c-Si, C at a substitutional site paired with a C interstitial defect, in its lowest form at each charge; DD-r²SCAN; lowest principal value of the elastic dipole (positive if it expands the crystal) (charge -1, Fermi level at the valence band top): -11.6 eV; middle principal value of the elastic dipole (positive if it expands the crystal) (charge -1, Fermi level at the valence band top): -11.4 eV; highest principal value of the elastic dipole (positive if it expands the crystal) (charge -1, Fermi level at the valence band top): 6.7 eV
gaseous BFI, name: fluoroiodoboron; CCSD(T)//ωB97X-D3(BJ) (remark: not checked against measurements); vertical ionization energy: 8.65 eV; vertical electron affinity: 1.04 eV; adiabatic electron affinity: 2.06 eV; anion vertical detachment energy: 3.12 eV
methylcyclopentadienyl (MeCp) adlayer on the (211) face of iridium, 1.09 nm² cell; r²SCAN+rVV10//rev-vdW-DF2 (remark: not checked against measurements); mean formation energy per adsorbate (0.9 per nm², against CH4(g) and H2(g)): 3.98 eV; mean formation energy per adsorbate (1.8 per nm², against CH4(g) and H2(g)): 4.14 eV; mean formation energy per adsorbate (2.7 per nm², against CH4(g) and H2(g)): 4.40 eV
amorphous InGaZnO4, Ga atom (bonded to 4 O at 1.86 to 1.90 Å), defect-free, quenched sample 5; r2SCAN (remark: such values missed their lab check; a learned potential made the glass); quadrupole coupling C_Q of ⁷¹Ga: -11.7 MHz; field-gradient asymmetry η: 0.62
F_S point defect in suspended monolayer 1T-ZrS2; HSE06 (remark: such sites, shapes and spins missed their lab check); net spin moment (charge +1): 0.0 μB; distance from the F atom to its nearest neighbour, Zr (charge +1): 2.33 Å; Bader charge of the F atom (charge +1): -0.84 e
H adsorbed on Al/Sc-terminated Al3Sc(111), 1.1 H atoms/nm², most stable site; RPBE on rescaled rev-vdW-DF2 geometries (remark: the same calculation in rev-vdW-DF2 missed its lab check on pure metals); adsorption energy (H taken from gaseous ½ H2, negative if exothermic): -0.30 eV
Mo self-diffusion along the Σ17 (530)[001] symmetric tilt grain boundary in bcc Mo; r2SCAN (remark: this method missed its lab check; may depend on the cell's width); activation energy in the easiest direction minus the bulk's: -2.14 eV
initially bare Al(110), after adsorbing 13.3 Cl per nm², removal of one surface atom as AlCl2(g), 0.90 nm² cell; RPBE//r²SCAN+rVV10 (remark: not checked against measurements; a rebuilt layer, which a real surface needn't reach; an upper bound); removal energy (at the easiest site found, with any ligands taken from the surface): 2.08 eV
Al-doped HfO2/SiO2 dielectric stack on the (001) surface of silicon, mean line of the regular O atoms inside the amorphous SiO2 on the channel's upper face in a stack; HSE06 ΔSCF (remark: one small model of the interface); core-level O 1s binding energy (from the valence band maximum of Si, calibrated to one measured line): 531.89 eV
substitutional Ga on the B site next to V_N in suspended monolayer h-BN; r²SCAN+rVV10 + SOC (remark: the conduction band edge is a weakly bound state; such values missed their lab check); transition level below conduction band (+1/0): 3.97 eV; transition level below conduction band (0/-1): 1.43 eV
corundum (Al2O3), Fe-on-Al substitution, in its lowest form at each charge; DD-r²SCAN (remark: not checked against measurements); relaxation volume (charge 0): 4.3 Å³
α-cristobalite SiO2 cut along the (101) plane and hydroxylated to 4.9 Q³ Si–OH groups per nm², etch step (*O)2SiF2 + CH2F2(g) → (*O)SiF3 + *OCH2F (CH2F2 breaking the Si-O back bond; once the site has reacted with 1 HF), 1.63 nm² cell; r²SCAN+rVV10 (remark: this method missed its lab check on barriers); activation barrier (from the adsorbed state): 2.28 eV; transition-state energy (relative to the separated reactants): 1.93 eV; reverse barrier: 2.08 eV; overall barrier (largest rise from any state to a later one): 2.28 eV